Crystal; Space group; Functional; Remark; Net magnetic moment [μB/atom]
Cs3Ta2As4O12I; R-3; DFT (r2SCAN); -; 0.00
RbThAgPo3; Cmcm; r²SCAN+rVV10; -; 0.00
ordered Ti3In0.5Ga0.5; Pm-3; DFT (r2SCAN); -; 0.00
TlSr2MoReTcO12; P2/c; DFT (r2SCAN); the magnetic order is undecided; 0.06